Computed values

Crystal; Symmetry; System; Method; Remark; Result
dissociation of adsorbed O3 into adsorbed O2 and O on O-precovered Ir(111) (9.7 O atoms per nm²); -; periodic surface cell of 1.03 square nanometres; r2SCAN+rVV10//rev-vdW-DF2; "not checked against measurements; the layer rearranges into a higher form than its reference, and a lower one may exist; it may split as it lands; the search may have missed a lower arrangement of the layer"; reaction energy for separately adsorbed reactants and products -1.26 eV
pristine (100) surface of TiN; -; "reaction MoCl5 → MoCl4* + Cl* at a full inhibitor layer of benzenethiol (bound by PhSH → C6H5S* + ½ H2; 2.8 per nm²), less one molecule per cell,, 1.78 nm² periodic slab model"; rev-vdW-DF2//r2SCAN+rVV10; "not checked against measurements; the inhibitors move aside, over an unknown barrier"; ΔE, separated reactants → adsorbed products -4.11 eV
a-HfO2 with an OH site density of 6.7 sites/nm²; -; reaction HfCp2Cl2 → Hf(C5H5)2Cl* + Cl* (HfCp2Cl2 = dichlorobis(cyclopentadienyl)hafnium), cell footprint 1.19 nm², gas pressure set to 10 Pa; transition-state theory on ωB97M-V//r2SCAN+rVV10; "r2SCAN+rVV10 missed its lab check on sticking probabilities; a lower path may exist; one patch of a glass that a learned potential made; the product can fall back, so it assumes a further step that takes 1 s"; "log10(r_net / s⁻¹) per site at 150 °C, competing reactions neglected -0.5; log10(r_net / s⁻¹) per site at 250 °C, competing reactions neglected -0.9; log10(r_net / s⁻¹) per site at 350 °C, competing reactions neglected -2.9; log10(r_net / s⁻¹) per site at 450 °C, competing reactions neglected -4.5"
tetragonal tungsten silicide; I4/mmm; C11b, [100](011) shear, all other σ_ij = 0; PBEsol; -; "τ_true at shear strain γ = 1.4% 2.99 GPa; τ_true at shear strain γ = 3.5% 7.41 GPa; τ_true at shear strain γ = 7% 14.4 GPa; τ_true at shear strain γ = 10.5% 20.7 GPa; τ_true at shear strain γ = 14% 25.5 GPa"